Simulation summary

Formula & Symmetry & Case & Theory & a [Å] & b [Å] & Unit-cell parameter c [Å] & Theoretical density [g/cc] & Average nearest-neighbor distance [Å] & Shortest center-to-vertex distance in the Sb coordination polyhedron [Å] \\
\hline
In4AsSb3 & Pmm2 & -2% biaxial strain in the (001) plane & DFT (r2SCAN) & 4.467 & 8.954 & 6.567 & 5.686 & 2.731 & 2.798 \\